We ran r²SCAN+rVV10 on the (110) surface plane of Ag2BeSnTe4 (No. 121) (outermost layer Te, subsurface 2 Ag) and found that its workfunction is 5.27 eV.
When the (100) surface plane of LaIn3 (No. 221) (outermost layer LaIn, subsurface 2 In) is calculated with r²SCAN, the workfunction is 2.83 eV.
We ran r²SCAN+rVV10 on the (001) surface plane of Pd5AlI2 (No. 139) (outermost layer I, subsurface 2 Pd) and found that its workfunction is 4.65 eV.
When the (001) surface of Sc3Si (P42/n) (ending in Sc (out of ScSi) over Si (out of ScSi) and 2 Sc) is calculated with r²SCAN, the workfunction is 3.57 eV.
We ran r²SCAN on the (101) surface of Fe2AuAl3 (P4/mmm) (ending in half a plane of Al over Fe) and found that its workfunction is 4.24 eV.
When the (130) surface of Zr3InN (Cmcm) (ending in In over 3 Zr) is calculated with r²SCAN, the workfunction is 3.74 eV.
When the (100) surface plane of Hf2NbSi2 (No. 127) (outermost layer Nb, subsurface Si) is calculated with r²SCAN, the workfunction is 3.66 eV.
When the (101) surface plane of PtCuIn4 (No. 123) (outermost layer 2 In, subsurface PtCu) is calculated with r²SCAN, the workfunction is 4.13 eV.
We ran r²SCAN on the (100) surface plane of vasilite (Pd16S7) (outermost layer a half layer of Pd, subsurface 3 S) and found that its workfunction is 5.26 eV.
We ran r²SCAN on the (100) surface plane of V2P (No. 62) (outermost layer V, subsurface 2 P) and found that its workfunction is 3.41 eV.
We ran r²SCAN on the (10-13) surface plane of Sc2Hf3N4 (No. 164) (outermost layer HfN, subsurface ScN) and found that its workfunction is 2.90 eV.
We ran r²SCAN on the (110) surface plane of MgGa2V3O8 (No. 12) (outermost layer V, subsurface Ga) and found that its workfunction is 4.20 eV.
We ran r²SCAN on the (001) surface plane of RhZn5 (No. 71) (outermost layer 2 Zn, subsurface RhZn) and found that its workfunction is 4.38 eV.
When the (100) surface plane of brownmillerite Ca2MnAlO5 (outermost layer O, subsurface Mn) is calculated with r²SCAN, the workfunction is 5.85 eV.
When the (10-11) surface plane of SrCa2Ag2Al7 (No. 166) (outermost layer Ca, subsurface Al) is calculated with r²SCAN, the workfunction is 2.90 eV.
We ran r²SCAN on the (0001) surface plane of CoNiSi4 (No. 166) (outermost layer Si, subsurface Co) and found that its workfunction is 5.20 eV.
We ran r²SCAN on the (101) surface plane of Dy2Ni2Al (No. 71) (outermost layer a half layer of Al, subsurface Dy) and found that its workfunction is 3.23 eV.
When the (01-12) surface plane of Sr7Nb6O21 (No. 148) (outermost layer SrO, subsurface Sr, 2 O (out of 3 O) and SrO2) is calculated with r²SCAN, the workfunction is 1.91 eV.
When the (100) surface plane of NbRu2Ir (No. 123) (outermost layer RuIr, subsurface NbRu) is calculated with r²SCAN, the workfunction is 4.67 eV.
When the (100) surface of Sc2Rh5ZnB2 (P4/mbm) (ending in Rh over B) is calculated with r²SCAN, the workfunction is 4.31 eV.
When the (101) surface plane of Fe5O7 (No. 12) (outermost layer O, subsurface O, O and Fe) is calculated with r²SCAN, the workfunction is 5.16 eV.
When the (101) surface of MgCd (Pmma) (ending in Mg over Cd) is calculated with r²SCAN, the workfunction is 3.65 eV.
When the (01-12) surface plane of ScInSe2 (No. 160) (outermost layer Se, subsurface Sc, Se and In) is calculated with r²SCAN+rVV10, the workfunction is 5.07 eV.
We ran r²SCAN on the (101) surface of HoMgSn (I4/mmm) (ending in Ho over Sn) and found that its workfunction is 2.94 eV.